DFT results

crystal; system; functional; result
ZrO2 in the antipolar Pbca structure with a cation-site Si doping level of 6.25%; polar-phase (111) in-plane lattice, ε∥ = -3%, this phase in its lowest-energy epitaxial orientation, single quasirandom Zr30Si2O64 supercell; r2SCAN+rVV10; "effective coordination of Si atoms 4.8; average first-shell bond length of Si 1.763 Å; effective coordination of Zr atoms 6.7; average first-shell bond length of Zr 2.127 Å; effective coordination of O atoms 3.1; average first-shell bond length of O 2.082 Å"
non-polar orthorhombic (Pbcn) HfO2 with Si on 6.25% of the cation sites, with the dopants filling adjacent cation planes in turn, normal to the polar phase's c axis; stress-free, Hf30Si2O64 cell; r2SCAN+rVV10; "effective coordination of Si atoms 5.2; average first-shell bond length of Si 1.788 Å; effective coordination of Hf atoms 5.8; average first-shell bond length of Hf 2.078 Å; effective coordination of O atoms 2.8; average first-shell bond length of O 2.045 Å"